r2SCAN predicts that Zr2Si (I4/mcm) (+1.5% uniaxial strain along [001]) has a mean transverse normal strain of -0.362 %.
PBEsol gives CoCeSi (P4/nmm, #129) (under uniaxial strain of -0.75% in the [001] direction) a mean transverse normal strain of 0.244 %.